Simulation summary

monoclinic HfO2 (space group P21/c), Lu_{Hf}-N_{O}; HSE06 (remark: the host may rearrange around Lu_Hf–N_O(+5); Lu_Hf–N_O(+5) may not be converged); spin magnetic moment in the +5 charge state 1 Bohr magnetons